Computed values

[r²SCAN] ReSiB (Pnma): density = 11.07 g/cm³, energy above competing phases = 73 meV/atom, cohesive energy = 6.48 eV/atom, states at Fermi level = 0.08 per eV per atom
[PBE] SrCu₄As₂ (R3̄m): density = 6.75 g/cm³, energy above competing phases = 34 meV/atom, cohesive energy = 3.44 eV/atom, states at Fermi level = 0.23 per eV per atom
[PBE] CaNd₂S₂F₄ (I4/mmm): density = 5.14 g/cm³, energy above competing phases = -2 meV/atom
[r²SCAN] LaRh₆In₄ (P6̄m2): density = 9.86 g/cm³, energy above competing phases = 230 meV/atom, cohesive energy = 4.54 eV/atom, states at Fermi level = 0.89 per eV per atom
[r²SCAN] AcZnPO (P4/nmm): density = 7.25 g/cm³, cohesive energy = 4.87 eV/atom
[PBE] MgH₂ (Pnma): density = 1.75 g/cm³, energy above competing phases = 82 meV/atom, cohesive energy = 2.11 eV/atom; vs lab value: MgH2 (P42/mnm): density = 1.45 g/cm³, cohesive energy = 2.27 eV per atom
[r2SCAN+rVV10] CsAlAsBr₇ (P3m1): density = 3.83 g/cm³, energy above competing phases = 37 meV/atom, cohesive energy = 2.93 eV/atom
[PBEsol] LiGeBO₄ (I4̄): density = 3.65 g/cm³
[r2SCAN+U] Li₄Ni₃Fe₄O₁₁ (Cm): density = 5.13 g/cm³, energy above competing phases = 28 meV/atom
[r2SCAN+rVV10] hexagonal CdSe: density = 5.59 g/cm³, energy above competing phases = -377 meV/atom, cohesive energy = 2.74 eV/atom; vs lab value: density = 5.67 g/cm³ (hexagonal), cohesive energy = 2.46 eV per atom (Born-Haber cycle)
[r2SCAN+U+rVV10] KNiCl₃ (P6₃cm): density = 2.91 g/cm³, energy above competing phases = -14 meV/atom
[r²SCAN] tavorite-type Fe(SO₄)(OH): density = 3.21 g/cm³, energy above competing phases = -11 meV/atom, cohesive energy = 4.47 eV/atom